## Ba3HfPb2O9 in P4/mmm, neutral Hf-on-Ba antisite (site 2 of 2), 30-atom cell
r2SCAN results
density of states within about 0.4 eV of the Fermi energy: 0.105 states/eV per atom

## maslovite (PtBiTe), neutral Te antisite on the Pt site, periodic cell with 24 atoms
PBEsol results
density of states within about 0.4 eV of the Fermi energy: 0.411 states/eV per atom

## cubic Ni7Pt in Fm-3m, cubic, Au substitutional on Ni (next to 12 Ni), dopant: Au, 3.57%
PBE results
density of states within about 0.4 eV of the Fermi energy: 1.536 states/eV per atom
spin polarization ratio near the Fermi energy: -60.38 %
total spin moment ms of the cell: 18.03 μB
highest spin moment of any atom: 0.763 μB

## tetragonal TaNbWC3 in I4mm, tetragonal, neutral W antisite on the Ta site, periodic cell with 30 atoms
PBEsol results
density of states within about 0.4 eV of the Fermi energy: 0.380 states/eV per atom

## tetragonal Al2CoRu in P4/mmm, tetragonal
PBE results
remark: doubtful
density of states within about 0.4 eV of the Fermi energy: 0.572 states/eV per atom

## L12 HfIr3, Ti substitutional on Hf, sublattice concentration 1/8
PBE results
density of states within about 0.4 eV of the Fermi energy: 0.722 states/eV per atom

## orthorhombic CoNi3Si8 in Fmmm, orthorhombic, neutral Ni antisite on the Si site, periodic cell with 24 atoms
PBE results
density of states within about 0.4 eV of the Fermi energy: 0.308 states/eV per atom

## orthorhombic WMoGe2Si2 in Cmmm, orthorhombic
r2SCAN+D3(BJ) results
density of states within about 0.4 eV of the Fermi energy: 0.148 states/eV per atom

## Ta2Mo2CN3 in P3m1, Bi substituting for Mo (site 1 of 2), 12.5% Bi
PBEsol results
density of states within about 0.4 eV of the Fermi energy: 0.396 states/eV per atom

## tetragonal Co2B in I4/mcm, tetragonal, Pd substitutional on Co, dopant: Pd, 25%
PBEsol results
density of states within about 0.4 eV of the Fermi energy: 1.035 states/eV per atom
spin polarization ratio near the Fermi energy: -55.45 %
highest spin moment of any atom: 1.076 μB

## cubic SiSn in Fm-3m, cubic
PBE results
remark: doubtful
density of states within about 0.4 eV of the Fermi energy: 0.631 states/eV per atom

## orthorhombic LuNi2B2C in Fmmm, orthorhombic
PBE results
density of states within about 0.4 eV of the Fermi energy: 0.385 states/eV per atom